Calculated properties

## Li2ScInBr6 (P-3)
r2SCAN+rVV10 results
E_f: -1.59 eV atom⁻¹

## Rb3AsSe4 (Pnma, #62)
r2SCAN+rVV10 results
E_f: -0.99 eV atom⁻¹

## TmNi3IrB4 (Pmn21, #31)
DFT-PBE results
E_f: -0.47 eV atom⁻¹

## Fr2MgI4 (I4/mmm, #139)
r2SCAN+rVV10 results
E_f: -1.51 eV atom⁻¹